First-principles data

compound, symmetry, system, functional, atomisation energy per atom [eV atom⁻¹], measured
cubic La2O3, "Ia-3, #206", -, r²SCAN, 6.96, La2O3 (P-3m1): cohesive energy 7.0141 eV per atom (0 K)
CuP2 (copper phosphide), "P21/c, #14", -, r²SCAN, 3.72, -
L12 Pd3Sn, -, -, r2SCAN+rVV10, 4.73, -
CsCl-type TlCl, -, -, r²SCAN, 2.87, cohesive energy 508 kJ/mol (heats of formation)
aluminate sodalite Ca4Al6WO16, "I-43m, #217", -, r²SCAN, 6.25, -
orthorhombic LaGaO3, "Pnma, #62", -, r2SCAN+rVV10, 6.21, -
foordite (SnNb2O6), -, -, r2SCAN+rVV10, 6.43, -
SiB6, Pm-3m, -, r²SCAN, 5.44, -
MnPt intermetallic, "P4/mmm, #123", -, r2SCAN+rVV10, 5.55, -
tetradymite-type Sb2Te2Se, -, -, r²SCAN, 2.62, -
monoclinic La2Ti2O7, -, -, r2SCAN+rVV10, 7.18, -
beta-NaFeO2, -, -, r²SCAN, 4.65, -
α-GeSe, Pnma, on the r2SCAN+rVV10 structure, RPA, 3.30, cohesive energy 642 kJ/mol (heats of formation)
beta-KBH4, -, -, r²SCAN, 3.18, -
face-centered cubic Pt, -, -, r2SCAN+rVV10, 6.12, cohesive energy 564 kJ/mol (fcc)
1T-HfTe2, "P-3m1, #164", -, r²SCAN, 4.65, -